Calculated properties

At the GGA-PBEsol level, Pt3Ag (space group Cmmm) shows a density of states within about 0.2 eV of the Fermi energy of 0.865 states/eV per atom and a mean carrier speed at the Fermi energy of 4.870 10⁵ m/s.
At the r²SCAN level, TiPdCu2 (space group Pmmn) (on the lattice of TiPdAu2) shows a density of states within about 0.2 eV of the Fermi energy of 0.671 states/eV per atom.
At the BEEF-vdW level, Ru2PtGa4 (space group I4/mmm) shows a density of states within about 0.2 eV of the Fermi energy of 0.483 states/eV per atom.
At the r²SCAN level, MnAu4 (space group I4/m) (on the lattice of TiAu4) shows a density of states within about 0.2 eV of the Fermi energy of 0.287 states/eV per atom, a DOS spin polarization near E_F of -6.08 % and a largest single-site spin moment (m_max) of 4.348 μ_B. In experiments on unstrained MnAu4 (I4/m), the ordered moment is 4.15 μB (for Mn).
According to WC, WMo8 (space group I4/mmm) has a density of states within about 0.2 eV of the Fermi energy of 0.613 states/eV per atom.
At the PBEsol+SOC level, TaMoCo6 (space group P-6m2) (on the lattice of TaMoRh6) (remark: doubtful) shows a density of states within about 0.2 eV of the Fermi energy of 1.019 states/eV per atom, a largest single-site spin moment (m_max) of 0.688 μ_B and a largest magnitude of the atomic orbital moment μ_L of 0.040 μ_B.
According to LDA, Ti3VC2Ge2 (space group P3m1) has a density of states within about 0.2 eV of the Fermi energy of 0.553 states/eV per atom.
According to HSE, SnPbGe4 (space group Imm2) (+4.5% shear strain between [010] and [100]) has a density of states within about 0.2 eV of the Fermi energy of 0.099 states/eV per atom, an energy difference ΔE with respect to the unstrained lattice of 4.177 meV/atom and a shear stress component of 1.075 GPa.
At the BLYP level, LaCuSb2 (space group P4/nmm) (remark: doubtful) shows a density of states within about 0.2 eV of the Fermi energy of 0.350 states/eV per atom.
According to LDA, TaPt (space group Pmma) has a density of states within about 0.2 eV of the Fermi energy of 0.771 states/eV per atom, a mean carrier speed at the Fermi energy of 4.158 10⁵ m/s, a G_Hill of 125.9 GPa, an E_VRH of 328.6 GPa, a VRH Poisson's ratio of 0.305 and a polycrystalline longitudinal sound velocity of 4.736 km s⁻¹.
According to r²SCAN, IrRh5Ni3 (space group P31m) (on the lattice of Co5IrNi3) (remark: doubtful: two programs disagree under PBEsol) has a density of states within about 0.2 eV of the Fermi energy of 1.224 states/eV per atom.
At the r²SCAN+rVV10 level, lanthanum monosilicide (LaSi) (space group Pnma) (on the lattice of ZrSi) shows a density of states within about 0.2 eV of the Fermi energy of 0.658 states/eV per atom.
According to LDA, Nb2CoIr3 (space group R-3m) has a density of states within about 0.2 eV of the Fermi energy of 1.366 states/eV per atom and a largest single-site spin moment (m_max) of 0.000 μ_B.
At the HSE03 level, InPd (space group P63/mmc) shows a density of states within about 0.2 eV of the Fermi energy of 0.319 states/eV per atom and a mean carrier speed at the Fermi energy of 9.804 10⁵ m/s.
According to rSCAN, TiPdTe4 (space group P-3m1) (remark: doubtful: the average over energy may be far from the value at the Fermi level itself, and can even change the other way) has a density of states within about 0.2 eV of the Fermi energy of 0.499 states/eV per atom.
At the mBEEF level, MoRu2Cu (space group P4/mmm) shows a density of states within about 0.2 eV of the Fermi energy of 0.554 states/eV per atom and a mean carrier speed at the Fermi energy of 3.852 10⁵ m/s.